Simulation summary

A Zn atom (bonded to 4 O at 1.96 to 2.02 Å) in amorphous Ga-Zn oxide (Ga:Zn = 1:5) (defect-free, quenched sample 6) was studied in r2SCAN with semicore states (remark: such values missed their lab check; a learned potential made the glass), where its ⁶⁷Zn NQCC (C_Q) equals -13.6 MHz.
A Zn atom (bonded to 4 O at 1.88 to 2.10 Å) in amorphous Ga-Zn oxide (Ga:Zn = 1:1) (defect-free, quenched sample 8) was studied in r2SCAN with semicore states (remark: such values missed their lab check; a learned potential made the glass), where its ⁶⁷Zn NQCC (C_Q) equals -29.2 MHz.
A Zn atom (bonded to 4 O; 3.07 Å from the defect) at an O vacancy (charge 0; the missing O was bonded to 2 In and 1 Ga; nearest metals Ga at 1.5 Å, In at 1.7 Å, In at 2.5 Å, Ga at 2.8 Å and Zn at 3.1 Å) in amorphous In-Ga-Zn oxide (In:Ga:Zn = 2:3:1) was studied in HSE06 on r2SCAN geometries (remark: such values missed their lab check; a learned potential made the glass), where its ⁶⁷Zn NQCC (C_Q) equals -22.0 MHz.
Within HSE06 on r2SCAN geometries, a Zn atom (bonded to 4 O; 3.64 Å from the defect) at an O vacancy (charge 0; the missing O was bonded to 2 Ga and 1 Zn; nearest metals Ga at 1.5 Å, Ga at 1.6 Å, Zn at 2.2 Å, Zn at 3.6 Å and Zn at 3.6 Å) in amorphous In-Ga-Zn oxide (In:Ga:Zn = 1:4:1) (remark: such values missed their lab check; a learned potential made the glass) is found to have a ⁶⁷Zn NQCC (C_Q) of 42.1 MHz.
Within HSE06 on r2SCAN geometries, a Zn atom (bonded to 5 O; 3.85 Å from the defect) at an O vacancy holding one H (charge +1; as H on metal; the missing O was bonded to 3 Zn; nearest metals Zn at 1.7 Å, Zn at 1.8 Å, Zn at 2.7 Å, Zn at 2.9 Å and Zn at 3.2 Å) in amorphous indium zinc oxide with an atomic In:Zn ratio of 1:2 (remark: such values missed their lab check; a learned potential made the glass) is found to have a ⁶⁷Zn NQCC (C_Q) of 11.9 MHz.
A Zn atom (bonded to 4 O at 1.94 to 2.04 Å) (the higher in coupling of 2 such) in amorphous mixed oxide of indium, gallium and zinc in the atomic proportions 1:3:6 (defect-free, quenched sample 6) was studied in r2SCAN with semicore states (remark: such values missed their lab check; a learned potential made the glass), where its ⁶⁷Zn NQCC (C_Q) equals 18.3 MHz.
Within r²SCAN, a Zn atom (bonded to 4 O and 1 H; to 5 O without the defect; 1.85 Å from the defect) at an O vacancy with one H 3.9 Å away (charge -1; as H on metal; the missing O was bonded to 1 Ga and 3 Zn; the metals nearest to the vacant site are Ga at 1.6 Å, Zn at 1.6 Å, Ga at 2.0 Å, Ga at 3.2 Å and Ga at 3.3 Å) in amorphous mixed oxide of indium, gallium and zinc in the atomic proportions 1:3:2 (remark: such values missed their lab check; a learned potential made the glass; it may ionize in a larger cell; metals trap two of the electrons, and in HSE06 such forms are almost never as stable as charge +1) is found to have a ⁶⁷Zn NQCC (C_Q) of -27.1 MHz and an EFG tensor asymmetry of 0.42.
Within HSE06 on r2SCAN geometries, a Zn atom (bonded to 4 O; 3.27 Å from the defect) at an O vacancy (charge 0; the missing O was bonded to 1 In, 1 Ga and 1 Zn; nearest metals Ga at 1.7 Å, Zn at 1.7 Å, In at 2.2 Å, In at 3.0 Å and Zn at 3.3 Å) in amorphous In-Ga-Zn oxide (In:Ga:Zn = 2:1:3) (remark: such values missed their lab check; a learned potential made the glass) is found to have a ⁶⁷Zn NQCC (C_Q) of 23.2 MHz.
Within r²SCAN, a Zn atom (bonded to 4 O; 3.68 Å from the defect) at an O vacancy holding one H (charge -1; as H on metal; the missing O was bonded to 4 Zn; nearest metals Zn at 1.9 Å, Zn at 1.9 Å, Zn at 2.0 Å, Zn at 2.5 Å and In at 3.0 Å) in amorphous indium zinc oxide with an atomic In:Zn ratio of 1:5 (remark: such values missed their lab check; a learned potential made the glass; it may ionize in a larger cell; metals trap two of the electrons, and in HSE06 such forms are almost never as stable as charge +1; the sign means little, as η is near 1) is found to have a ⁶⁷Zn NQCC (C_Q) of -16.1 MHz and an EFG tensor asymmetry of 0.93.
Within LAK on r2SCAN geometries, a Zn atom (neighbours O at 1.90, 1.96 and 2.00 Å; H at 1.67 Å; nearest metal Zn at 3.01 Å; 1.67 Å from the defect) at interstitial H (charge -1; as H on metal; nearest metals Zn at 1.7 Å, Zn at 1.8 Å, Zn at 2.7 Å, Zn at 3.0 Å and Zn at 3.3 Å) in amorphous gallium zinc oxide with an atomic Ga:Zn ratio of 1:2 (remark: such values missed their lab check; a learned potential made the glass; usually not the lowest form at this charge; includes a lasting rearrangement of the glass) is found to have a ⁶⁷Zn NQCC (C_Q) of -10.6 MHz and an EFG tensor asymmetry of 0.84.
A Zn atom (bonded to 4 O at 1.93 to 2.05 Å) in amorphous mixed oxide of indium, gallium and zinc in the atomic proportions 3:2:1 (defect-free, quenched sample 7) was studied in LAK on r2SCAN geometries (remark: such values missed their lab check; a learned potential made the glass), where its ⁶⁷Zn NQCC (C_Q) equals 31.4 MHz.
Within LAK on r2SCAN geometries, a Zn atom (neighbours O at 1.94, 1.99 and 2.04 Å; H at 1.64 Å; nearest metal Zn at 2.70 Å; 1.64 Å from the defect) at an O vacancy with one H 2.1 Å away (charge -1; as H on metal; the missing O was bonded to 2 Ga and 1 Zn; the metals nearest to the vacant site are Ga at 1.4 Å, Ga at 1.4 Å, Zn at 2.1 Å, In at 3.1 Å and Zn at 3.1 Å) in amorphous mixed oxide of indium, gallium and zinc in the atomic proportions 1:1:2 (remark: such values missed their lab check; a learned potential made the glass; metals trap two of the electrons, and in HSE06 such forms are almost never as stable as charge +1) is found to have a ⁶⁷Zn NQCC (C_Q) of -22.4 MHz and an EFG tensor asymmetry of 0.47.
A Zn atom (bonded to 4 O; 3.86 Å from the defect) at interstitial H (charge +1; as a hydroxyl; nearest metals In at 2.6 Å, In at 2.7 Å, In at 2.8 Å, In at 2.9 Å and Ga at 3.1 Å) in amorphous mixed oxide of indium, gallium and zinc in the atomic proportions 4:2:3 was studied in LAK on r2SCAN geometries (remark: such values missed their lab check; a learned potential made the glass), where its ⁶⁷Zn NQCC (C_Q) equals 9.2 MHz.
A Zn atom (bonded to 4 O; 3.64 Å from the defect) at an O vacancy holding two H (charge +2; as one H on metal and a hydroxyl; the missing O was bonded to 2 Ga and 1 Zn; nearest metals Ga at 1.7 Å, Zn at 2.0 Å, Ga at 2.5 Å, Zn at 2.9 Å and Ga at 3.1 Å) in amorphous gallium zinc oxide with an atomic Ga:Zn ratio of 2:1 was studied in HSE06 on r2SCAN geometries (remark: such values missed their lab check; a learned potential made the glass; includes a lasting rearrangement of the glass), where its ⁶⁷Zn NQCC (C_Q) equals -21.6 MHz.
Within HSE06 on r2SCAN geometries, a Zn atom (neighbours O at 1.96, 2.08 and 2.12 Å; H at 1.62 Å; nearest metal Zn at 2.88 Å; 1.62 Å from the defect) at an O vacancy with one H 4.0 Å away (charge -1; as H on metal; the missing O was bonded to 1 In, 1 Ga and 1 Zn; the metals nearest to the vacant site are Ga at 1.4 Å, In at 1.7 Å, Zn at 2.2 Å, Zn at 3.3 Å and In at 3.5 Å) in amorphous form of InGaZnO4 (remark: such values missed their lab check; a learned potential made the glass; metals trap two of the electrons, and in HSE06 such forms are almost never as stable as charge +1) is found to have a ⁶⁷Zn NQCC (C_Q) of 21.9 MHz and an EFG tensor asymmetry of 0.12.
A Zn atom (bonded to 4 O; 3.96 Å from the defect) at interstitial H (charge +1; as a hydroxyl; nearest metals Zn at 2.3 Å, Ga at 2.6 Å, Ga at 2.7 Å, In at 2.9 Å and Zn at 2.9 Å) in amorphous mixed oxide of indium, gallium and zinc in the atomic proportions 1:1:4 was studied in r²SCAN (remark: such values missed their lab check; a learned potential made the glass), where its ⁶⁷Zn NQCC (C_Q) equals -30.7 MHz and its EFG tensor asymmetry equals 0.28.